Simulation summary

When Ba3LaAu4 in Im-3m is calculated with r²SCAN, the density is 9.26 g/cm³, the energy above competing phases is 72 meV/atom, the cohesive energy is 3.70 eV/atom and the states at Fermi level is 0.84 per eV per atom.
When V2OF8 in P2/c is calculated with r2SCAN+U, the density is 2.91 g/cm³ and the energy above competing phases is 11 meV/atom.
We ran r²SCAN on Ba3Ir2O7 in I4/mmm and found that its density is 8.72 g/cm³, its energy above competing phases is 55 meV/atom, its cohesive energy is 5.32 eV/atom and its states at Fermi level is 0.42 per eV per atom.
We ran r²SCAN on TbPt3Zn2 in P6_3/mmc and found that its density is 14.30 g/cm³, its energy above competing phases is 18 meV/atom and its states at Fermi level is 0.38 per eV per atom.
When lithium chromate(V) in Pmn2_1 is calculated with r2SCAN+U, the density is 2.73 g/cm³ and the energy above competing phases is -39 meV/atom.
When cubic antiperovskite Ba3AsN is calculated with r²SCAN, the density is 5.24 g/cm³, the energy above competing phases is 76 meV/atom and the cohesive energy is 3.69 eV/atom.
When CdCrO4 in Cmcm is calculated with r²SCAN, the density is 4.41 g/cm³, the energy above competing phases is -109 meV/atom and the cohesive energy is 4.36 eV/atom. As measured, it has a density of 4.5 g/cm³ (orthorhombic, 298 K).
When Sr3Ni4Zn4 in Immm is calculated with r²SCAN, the density is 6.07 g/cm³, the energy above competing phases is 145 meV/atom, the cohesive energy is 2.78 eV/atom and the states at Fermi level is 0.51 per eV per atom.